r2SCAN predicts that cubic BN (F-43m) with S on 6.25% of the N sites (5.3×10²¹ cm⁻³) (periodic array of neutral dopants, at the undoped r2SCAN lattice) (remark: not checked against measurements) has a difference in Fermi level depth in the conduction band (with SOC minus without, undoped host, rigid bands, equal electron count) of 0.000 eV. r2SCAN gives hexagonal ZnO (P63mc) with V substituting for 6.25% of the Zn atoms (2.6×10²¹ cm⁻³) (neutral dopants on a regular lattice, r2SCAN cell of the dopant-free crystal) (remark: not checked against measurements) a difference in Fermi level depth in the conduction band (with SOC minus without, undoped host, rigid bands, equal electron count) of 0.000 eV. r2SCAN gives MgZnO2 in space group Pmc2₁ with 3.12% Nb substitution on the Zn sublattice, 6.6×10²⁰ cm⁻³ (long-range-ordered alloy, regularly spaced neutral dopants, constrained to the pristine r2SCAN cell) (remark: not checked against measurements) a difference in Fermi level depth in the conduction band (with SOC minus without, undoped host, rigid bands, equal electron count) of 0.000 eV.